[r2SCAN+rVV10] PbNaCl₃ (Cmcm): mean Bader charge (Na) = 0.90 e, mean Bader charge (Pb) = 1.32 e, mean Bader charge (Cl) = -0.74 e
[DFT-r2SCAN] Ba3Ca2Au4Zn2 (P-3m1): mean Bader charge (Ba) = 1.26 e, mean Bader charge (Ca) = 1.27 e, mean Bader charge (Au) = -1.53 e, mean Bader charge (Zn) = -0.10 e